HSE06+D3(BJ) run on H5NCl2 (space group No. 44) finished: energy of formation = -0.69 eV/atom
DFT (r2SCAN) run on intermetallic LaOsAl4 (space group No. 51), +2.4% equibiaxial strain in (010) finished: longest distance from Os to its first shell of neighbours = 2.632 Å, strain normal to the (010) plane = -1.748 %